DFT results

According to HSE06, an arsenic atom occupying a bismuth lattice site in Ba₂Bi (No. 139) (1-in-10 replacement) has a substitutional energy of 0.02 eV.
At the HISS level, Co₆Ge₆Sc(10-11) surface (No. 191) (d_slab = 11.3 Å) shows an E_vac − EF of 5.08 eV.
According to mBJ, a mercury atom occupying a silver lattice site in alpha-AgGaO₂ (Hg doping level: 7.69%) has a computed occupied-unoccupied gap of 0.000 eV.
At the HSE06 level, the (010) surface of Ga2AlP2Sb (Cm) (6.0 Å film) shows a computed E_gap of 0.89 eV.
At the HSE06 level, AgDyTe₂(0 0 1) surface (No. 113) (d_slab = 4.7 Å) shows a largest atomic spin magnetic moment of 4.953 μ_B.
At the PBEsol level, Co₂Ni₃Pt₅ (No. 12) shows a density of states N(E) averaged over approximately EF ± 0.4 eV of 1.321 states/eV per atom, a spin polarisation in the vicinity of the Fermi level of -44.13 % and a largest atomic spin magnetic moment of 1.906 μ_B.
At the PBEsol level, Nb₃VW₃ (No. 8) shows a density of states N(E) averaged over approximately EF ± 0.4 eV of 0.852 states/eV per atom and an energy of mixing ΔE_mix (reference states: V₄W₃ and Nb₄W₃, both in space group R-3m) of 22.49 meV per atom.
At the r²SCAN level, Ca₃NiPd(0 1 0) surface (No. 11) (d_slab = 8.3 Å) shows an E_vac − EF of 2.87 eV.